F2 N1 P1 (Cmc2₁), carbon-for-nitrogen substitution (C_N), in the growth regime where the defect forms most readily; r²SCAN+rVV10 with HSE06 band edges; formation energy with Fermi level in mid gap: 2.83 eV